Simulation summary

r²SCAN gives an O atom (bonded to 1 Ga and 3 Zn; 3.50 Å from the defect) at interstitial H (charge -1; as a hydroxyl; nearest metals Zn at 2.5 Å, Zn at 2.5 Å, Zn at 2.8 Å, Zn at 2.9 Å and Ga at 3.0 Å) in amorphous GaZnO_x (Ga/Zn = 1/5) (remark: not checked against measurements; a learned potential made the glass; metals trap two of the electrons, and in HSE06 such forms are almost never as stable as charge +1; includes a lasting rearrangement of the glass; without the cell's charged background, about 0.2 eV higher per unit of positive charge; with the core hole its sign may differ) an initial-state O 1s core-level binding energy shift relative to the O average in the defect-free film of 0.24 eV and an initial-state ΔBE(O 1s) vs. the same atom without the defect of 0.10 eV.
optB88-vdW//rev-vdW-DF2 gives Si₃H₈* → SiH₃SiH₂SiH₂* + H* on Co/Si-terminated CoSi(100) with 0.6 iPr-dad per nm² (1.56 nm² cell, iPr-dad: 1,4-diisopropyl-1,4-diazabutadiene) (remark: the same calculation in rev-vdW-DF2 missed its lab check on clean surfaces' barriers; an adsorbed state may be short-lived) a reverse activation energy relative to the separately adsorbed products of 0.63 eV.
r2SCAN+rVV10 gives ZrO₂:(Sc,W) in the polar Pca2₁ phase, on 12.5% and 6.25% of cation sites respectively (stress-free, one quasi-random Zr26Sc4W2O64 cell, uniform polarization reversal with the polar and spacer layers swapping roles) (remark: not checked against measurements) an energy of the switched state relative to the initial state, with the dopant sites unchanged of -3.0 meV per formula unit and a spontaneous polarisation along c, taken as half the switched charge of 49.1 μC/cm2.
r2SCAN ΔSCF on r2SCAN+rVV10 geometries gives an N atom (in C6H18N3Ti; bonded to 2 C and Ti, and to W of the surface) of the adsorbed product of the step Ti(NMe2)4 → Ti(NMe2)3* + NMe2* on W(110) with half a monolayer of O adsorbed at three-fold hollows in a (2×1) pattern (coverage 0.88 per nm²) (remark: its lab check passed, but had no case like this; the product may have lower forms) a N 1s core-level binding energy relative to EF (calibrated against one experimental peak) of 398.23 eV.